Computed values

Crystal & Case & Functional & Remark & Heat of reaction at 298 K (ΔH) [eV] \\
\hline
reaction Ru(CH2CHCH2)2(cod)(g) + 9 H2(g) → Ru(s) + 4 C2H4(g) + 6 CH4(g) & cod: 1,5-cyclooctadiene & ωB97M(2) with measured sublimation enthalpies & the same calculation in ωB97M-V missed its lab check & -4.44 \\
MoI$_{4}$/SiH(CH$_{3}$)$_{3}$ process for Mo, MoI$_{4}$(g) + 4 SiH(CH$_{3}$)$_{3}$(g) → Mo(s) + 4 SiI(CH$_{3}$)$_{3}$(g) + 2 H$_{2}$(g) & - & ωB97M(2) with measured sublimation enthalpies & the same calculation in ωB97M-V missed its lab check & -3.27 \\